Computed values

Task: estimate the PBE0-D3(BJ) result for gaseous GaCl2(NiPr2).
Answer: d(Ga-Cl), centre to ligand 2.127 Å, d(Ga-N), centre to ligand 1.790 Å, intrinsic atomic orbital charge on the central Ga 0.83 e and QTAIM charge on the central Ga 1.61 e

Task: estimate the ωB97X-D3(BJ) result for gaseous GaCl(OH)2⁺ (doublet, cation of: chlorodihydroxogallium).
Answer: distance between Ga and Cl 2.047 Å, shortest Ga–O bond length (central atom to ligand) 1.720 Å, max. central atom-ligand distance d(Ga-O) 2.053 Å, smallest angle subtended at gallium by its chlorine and oxygen neighbours 104 °, maximum bond angle θ(Cl-Ga-O) 160 ° and θ(O–Ga–O) 96 °